{"formula": "Si(001)-2×1 with all other surface sites capped by H", "case": "band of the C-C stretch of CH bonded to C and Si (one mode per cell) at the reacting site after the step C2H2(g) → C2H2* (at the two atoms of one dimer (bare Si and bare Si)), 2.4 nm² cell", "xc": "rev-vdW-DF2", "remark": "the product may have lower forms", "ω_harm [1/cm]": 1450}
{"formula": "clean 2×1-reconstructed Ge(001) surface", "case": "band of the scissor of SiH2 bonded to Ge and Si (mixed with the antisymmetric deformation of SiH3 bonded to Si; one mode per cell) at the reacting site after the step Si2H6(g) → Si2H5* + H* (at neighbouring atoms of two dimers in one row (bare Ge and bare Ge)), 2.6 nm² cell", "xc": "r2SCAN+rVV10", "remark": "the product may have lower forms", "ω_harm [1/cm]": 910, "harmonic wavenumber ν̃ of the deuterated analogue (D instead of H) [1/cm]": 656}
{"formula": "4H-SiC", "sg": "P63mc", "case": "Sc on Si's site next to interstitial C, 4H polytype, charge -2, Cs symmetry, local vibrational mode: the 3rd highest of 3, in a phonon gap", "xc": "r²SCAN", "remark": "its lab check passed, but had no case like this", "harmonic vibrational wavenumber [1/cm]": 660, "ω_harm (¹²C → ¹³C at the defect's C) [1/cm]": 656}
{"formula": "beta-Si₃N₄", "sg": "P6₃/m", "case": "hafnium–carbon complex (Hf_{Si}–C_{Si}), charge 0, C1 but nearly Cs symmetry, local vibrational mode: the highest of 2, mainly a stretch of N-C", "xc": "RPBE at r2SCAN's lattice", "harmonic vibrational wavenumber [1/cm]": 1316}
{"formula": "α-cristobalite SiO2(101) with 4.9 single silanols per nm²", "case": "band of the bend of OH bonded to Si (mixed with the motion of the slab's own bonds; Si-O stretch of OH bonded to Si; 2 modes per cell) at the reacting site before the step O-H* + Hf(MeCp)2Me(OMe) → O-Hf(MeCp)2(OMe)* + CH4, 1.6 nm² cell", "xc": "r2SCAN+rVV10", "remark": "such values missed their lab check in r2SCAN+rVV10", "intensity-weighted average harmonic wavenumber [1/cm]": 982, "harmonic wavenumber ν̃ of the deuterated analogue (D instead of H) [1/cm]": 770}
{"formula": "α-Al₂O₃", "case": "nitrogen dopant on an oxygen site, charge -1, C2 symmetry, local vibrational mode: the only one", "xc": "PBEsol at r2SCAN's lattice", "remark": "its lab check passed, but had no case like this", "harmonic vibrational wavenumber [1/cm]": 934}
{"formula": "hydroxylated monoclinic HfO₂(-111) with terminal and bridging OH densities of 2.3 and 2.3 nm⁻² respectively", "case": "band of the bend of OH bonded to two Hf (the higher in wavenumber of 2 such; one mode per cell) at the reacting site after the step O-H* + O-HfCl3* → (O)2HfCl2* + HCl (earlier: HfCl4 binds at O-H and loses Cl as HCl), 1.3 nm² cell", "xc": "rev-vdW-DF2", "remark": "such values missed their lab check in r2SCAN+rVV10; the product may have lower forms", "ω_harm [1/cm]": 1064}